At the hybrid DFT (HSE06) level, an O vacancy with added 2 Cl near the interface of amorphous SiO2 on amorphous InGaZnO4 (1.3 Å into the amorphous InGaZnO4 from interface 1) (remark: one site in one model; a lower structure may be missing; its depth differs with its charge; not checked against measurements) shows a binding energy (positive if bound) relative to 2 free Cl atoms (Fermi level at the CBM of amorphous InGaZnO4) of 3.88 eV.